{"formula": "Mg2PbCu2In2", "sg": "No. 12", "xc": "DFT-r2SCAN", "electronic DOS in a window of about ±0.4 eV centered on the Fermi energy [states/eV per atom]": 0.342}
{"formula": "CuCd6InO8", "sg": "No. 111", "case": "Zn on the Cd site (Zn_Cd) (site 3 of 3), substituted fraction x = 1/12", "xc": "r2SCAN+D4", "electronic DOS in a window of about ±0.4 eV centered on the Fermi energy [states/eV per atom]": 0.131, "spin polarization near EF [%]": -56.50, "total magnetic moment per cell [μ_B]": 1.079, "largest local spin magnetic moment μ_spin [μ_B]": 0.432}
{"formula": "MgRuSi4", "sg": "No. 69", "case": "neutral Si on the Ru site (Si_Ru), 24-site supercell", "xc": "DFT-HSE06", "electronic DOS in a window of about ±0.4 eV centered on the Fermi energy [states/eV per atom]": 0.292}
{"formula": "Au5In3", "sg": "Cmcm", "case": "Pb substituting for In (7-fold site), 1 in 12", "xc": "DFT-PBEsol", "electronic DOS in a window of about ±0.4 eV centered on the Fermi energy [states/eV per atom]": 0.325}
{"formula": "Mn6AlGa", "sg": "P4/mmm", "xc": "DFT-PBEsol", "electronic DOS in a window of about ±0.4 eV centered on the Fermi energy [states/eV per atom]": 1.366, "spin polarization near EF [%]": 16.34, "largest local spin magnetic moment μ_spin [μ_B]": 1.010, "magnetocrystalline anisotropy energy (MAE, easy axis positive) [meV per atom]": -0.069, "magnetocrystalline anisotropy constant K (K > 0 for an easy axis) [MJ/m³]": -0.974, "orbital magnetic moment of the most magnetic element [μ_B]": 0.005}
{"formula": "SrLaAs2O8", "sg": "No. 82", "xc": "optB88-vdW", "electronic DOS in a window of about ±0.4 eV centered on the Fermi energy [states/eV per atom]": 0.762}
{"formula": "ZrCoSi", "sg": "No. 62", "case": "Al on the Si site (Al_Si), substituted fraction x = 1/8", "xc": "DFT (LDA)", "electronic DOS in a window of about ±0.4 eV centered on the Fermi energy [states/eV per atom]": 0.724}
{"formula": "GdAu2Si2", "sg": "No. 129", "case": "neutral missing Si atom (V_Si) (5-fold site), 30-site supercell", "xc": "DFT-r2SCAN", "electronic DOS in a window of about ±0.4 eV centered on the Fermi energy [states/eV per atom]": 0.347, "spin polarization near EF [%]": -2.04, "total magnetic moment per cell [μ_B]": 42.77, "largest local spin magnetic moment μ_spin [μ_B]": 6.829}
{"formula": "Sr4BiTe3", "sg": "No. 221", "xc": "HSEsol", "electronic DOS in a window of about ±0.4 eV centered on the Fermi energy [states/eV per atom]": 0.433}
{"formula": "Co6ZrSi4", "sg": "P-6m2", "case": "neutral H interstitial, 33-atom cell", "xc": "DFT-PBEsol", "electronic DOS in a window of about ±0.4 eV centered on the Fermi energy [states/eV per atom]": 0.634}
{"formula": "TiWCo3Al3", "sg": "P-4m2", "xc": "DFT-r2SCAN", "electronic DOS in a window of about ±0.4 eV centered on the Fermi energy [states/eV per atom]": 0.604, "spin polarization near EF [%]": -27.14, "largest local spin magnetic moment μ_spin [μ_B]": 1.755}
{"formula": "SrPdSb", "sg": "No. 109", "xc": "r2SCAN+SOC", "electronic DOS in a window of about ±0.4 eV centered on the Fermi energy [states/eV per atom]": 0.428}
{"formula": "TaFePt14", "sg": "P4/mmm", "case": "neutral C interstitial, 32-atom cell", "xc": "DFT-PBEsol", "electronic DOS in a window of about ±0.4 eV centered on the Fermi energy [states/eV per atom]": 0.893, "spin polarization near EF [%]": -4.53, "total magnetic moment per cell [μ_B]": 8.639, "largest local spin magnetic moment μ_spin [μ_B]": 3.266}
{"formula": "Ba3Au2Zn2P4", "sg": "No. 164", "case": "Ag on the Zn site (Ag_Zn), substituted fraction x = 1/8", "xc": "r2SCAN+SOC", "electronic DOS in a window of about ±0.4 eV centered on the Fermi energy [states/eV per atom]": 0.090}
{"formula": "MgZr3Pt2PdIn2", "sg": "No. 8", "case": "neutral In on the Zr site (In_Zr) (13-fold site), 27-site supercell", "xc": "r2SCAN+SOC", "electronic DOS in a window of about ±0.4 eV centered on the Fermi energy [states/eV per atom]": 0.464}
{"formula": "Sb4AsTe7", "sg": "No. 164", "case": "P on the As site (P_As), substituted fraction x = 1/4", "xc": "BEEF-vdW", "electronic DOS in a window of about ±0.4 eV centered on the Fermi energy [states/eV per atom]": 0.371}